Computed values

When the bimolecular gas-phase abstraction step Br + SiH₃N(CH₃)₂ → SiH₂N(CH₃)₂ + HBr is calculated with collision-limit rate theory on PW6B95-D3(BJ)//ωB97X-D3(BJ) (remark: no saddle was found, and the real rate may be far lower), the log10 of the upper-bound bimolecular rate constant in cm³/(molecule·s) at 100 °C (high-pressure limit) is -9.5, the log10 of the upper-bound bimolecular rate constant in cm³/(molecule·s) at 200 °C (high-pressure limit) is -9.4, the log10 of the upper-bound bimolecular rate constant in cm³/(molecule·s) at 300 °C (high-pressure limit) is -9.4 and the log10 of the upper-bound bimolecular rate constant in cm³/(molecule·s) at 400 °C (high-pressure limit) is -9.4.